Computed values

Q: What does r2SCAN+rVV10//rev-vdW-DF2 give for the elementary step SiH<sub>3</sub>N(C(CH<sub>3</sub>)(NCH<sub>3</sub>))(CH<sub>3</sub>)* → SiH<sub>3</sub>* + Me-amd* on NiSi(111) with mixed Ni/Si termination (Me-amd: N,N'-dimethylacetamidinate) (remark: the same calculation in rev-vdW-DF2 missed its lab check; it probably has a faster way to split)?
A: The activation energy from the adsorbed reactant is 0.80 eV and the energy of the activated complex relative to the reactant in the gas phase is -1.93 eV.

Q: What does RPBE//r2SCAN+rVV10 give for the reaction C5H7O2* + H2O → Hacac + OH* at a full inhibitor layer of acetylacetone (enol) (bound by Hacac → C5H7O2* + ½ H2; 3.3 per nm²) on bare Mo(110) (1.54 nm² cell) (remark: r2SCAN+rVV10 missed its lab check on layers' densities and losses; a higher saddle may lie on the way; the reference surface relaxed to a lower form)?
A: The saddle-point energy relative to the isolated reactants is 1.27 eV.

Q: What does rev-vdW-DF2//r2SCAN+rVV10 give for SiH<sub>4</sub> on α-cristobalite SiO<sub>2</sub>(101) with 4.9 OCH<sub>3</sub>/nm² (molecularly adsorbed at 0.61 per nm²) (remark: not checked against measurements)?
A: The ΔE<sub>ads</sub> (negative means binding) is -0.20 eV.

Q: What does r2SCAN on r2SCAN+rVV10 geometries give for a surface Ru atom (bonded to 9 Ru, and to B of the adsorbate; level with the adsorbate-free surface's top heavy atom) beside reacted BCl3 (split into BCl2 (on Ru) and Cl (on Ru)) on bare Ru(0001) (coverage 0.99 per nm²) (remark: other products may be lower)?
A: The ground-state Bader charge of Ru is -0.06 e and the Bader atomic charge q(Ru) in the core-hole final state, hole charge counted is -0.38 e.